Calculated properties

Within r2SCAN meta-GGA, hexagonal NiRh$_{2}$Ti (10$\bar{1}$0) (space group No. 194) is found to have a surface energy per unit area of 2.45 J/m².
tetragonal Pt$_{12}$Zr (101) (space group No. 139) was studied in r2SCAN meta-GGA, where its surface energy per unit area equals 1.11 J/m².
L21 Fe$_{2}$GeTi (110) (spin-paired calculation) was studied in r2SCAN meta-GGA, where its surface energy per unit area equals 2.67 J/m².
tetragonal Ag$_{2}$F$_{5}$H$_{4}$I$_{4}$Rb$_{3}$ (214) (space group No. 111) was studied in r2SCAN meta-GGA, where its surface energy per unit area equals 0.16 J/m².
Within r2SCAN meta-GGA, the (120) surface of BaMg2Ga2N4 (space group P4/m) is found to have a surface energy per unit area of 1.04 J/m².
monoclinic Cl$_{2}$NbS$_{2}$ (001) (space group No. 12) was studied in r2SCAN+D4, where its surface energy per unit area equals 0.10 J/m².
Within r2SCAN meta-GGA, the (010) surface of BaPbCo2Fe2F12 (space group Cc) is found to have a surface energy per unit area of 0.57 J/m².
Within r2SCAN+rVV10, the (100) surface of Ge2WO2F6 (space group Pc) (remark: perhaps lowered by a distortion) is found to have a surface energy per unit area of 0.50 J/m².
Within r2SCAN meta-GGA, orthorhombic Al$_{2}$SeSi (110) (space group No. 33) is found to have a surface energy per unit area of 0.65 J/m².
Within r2SCAN meta-GGA, tetragonal HS$_{2}$Sc (211) (space group No. 109) is found to have a surface energy per unit area of 0.48 J/m².
hexagonal B$_{2}$Ti (0001) was studied in r2SCAN meta-GGA, where its surface energy per unit area equals 4.42 J/m².
monoclinic AgGe$_{8}$IrPd$_{20}$Te$_{6}$ (001) (space group No. 8) was studied in r2SCAN meta-GGA, where its surface energy per unit area equals 0.32 J/m².